{"compound": "In2AlNAs2", "space_group": "#119", "method": "MACE-MPA-0 (machine-learned potential)", "elastic tensor component C44 [GPa]": 37.17, "Hill-averaged Poisson ratio": 0.332, "theoretical Vickers hardness (H_v, empirical model) [GPa]": 4.468, "longitudinal sound speed in the polycrystalline material [km/s]": 4.745, "transverse sound velocity v_t of the polycrystalline aggregate [km/s]": 2.382, "θ_D from the mean sound velocity [K]": 282.5}
{"compound": "BaPdNiZn", "space_group": "#160", "method": "SevenNet-0 (machine-learned potential)", "elastic tensor component C44 [GPa]": 11.01, "Hill-averaged Poisson ratio": 0.326, "longitudinal sound speed in the polycrystalline material [km/s]": 3.380, "transverse sound velocity v_t of the polycrystalline aggregate [km/s]": 1.718, "θ_D from the mean sound velocity [K]": 201.7}
{"compound": "PtCuGa4", "space_group": "P4/mmm", "method": "SevenNet-l3i5 (machine-learned potential)", "elastic tensor component C44 [GPa]": 11.61, "Hill-averaged Poisson ratio": 0.444, "longitudinal sound speed in the polycrystalline material [km/s]": 3.233, "transverse sound velocity v_t of the polycrystalline aggregate [km/s]": 1.027, "θ_D from the mean sound velocity [K]": 134.5}
{"compound": "Ta2WC3", "space_group": "#139", "method": "MACE-MPA-0 (machine-learned potential)", "elastic tensor component C44 [GPa]": 149.5, "Hill-averaged Poisson ratio": 0.295, "longitudinal sound speed in the polycrystalline material [km/s]": 6.660, "transverse sound velocity v_t of the polycrystalline aggregate [km/s]": 3.591, "θ_D from the mean sound velocity [K]": 537.5}
{"compound": "ordered Ba0.5Ca0.5P", "space_group": "#187", "method": "HSE06", "elastic tensor component C44 [GPa]": 28.60, "Hill-averaged Poisson ratio": 0.246, "longitudinal sound speed in the polycrystalline material [km/s]": 4.961, "transverse sound velocity v_t of the polycrystalline aggregate [km/s]": 2.879, "θ_D from the mean sound velocity [K]": 309.7}
{"compound": "ordered Ba0.5Sr0.5Se0.75Te0.25", "space_group": "#139", "method": "r2SCAN", "elastic tensor component C44 [GPa]": 17.46, "ΔH_mix relative to Ba4Se3Te (I4/mmm) and Sr4Se3Te (I4/mmm) [meV atom⁻¹]": 37.59, "Hill-averaged Poisson ratio": 0.244, "longitudinal sound speed in the polycrystalline material [km/s]": 3.857, "transverse sound velocity v_t of the polycrystalline aggregate [km/s]": 2.244, "θ_D from the mean sound velocity [K]": 224.6}
{"compound": "LaMnTiGe2", "space_group": "#119", "method": "MACE-MPA-0 (machine-learned potential)", "elastic tensor component C44 [GPa]": 57.73, "Hill-averaged Poisson ratio": 0.260, "longitudinal sound speed in the polycrystalline material [km/s]": 4.800, "transverse sound velocity v_t of the polycrystalline aggregate [km/s]": 2.732, "θ_D from the mean sound velocity [K]": 334.0}
{"compound": "Ti4AlSiC2", "space_group": "#187", "method": "PET-OMat-S (machine-learned potential)", "elastic tensor component C44 [GPa]": 116.4, "Hill-averaged Poisson ratio": 0.195, "longitudinal sound speed in the polycrystalline material [km/s]": 8.464, "transverse sound velocity v_t of the polycrystalline aggregate [km/s]": 5.209, "θ_D from the mean sound velocity [K]": 719.0}